When monoclinic CaH₄O₂BrCl (space group Cm) is calculated with HSE06 (remark: doubtful: it includes the strain energy of another functional's geometry), the energy of mixing from CaH4O2Br2 and CaH4O2Cl2 in the C2/m structure is 2.157 meV/atom.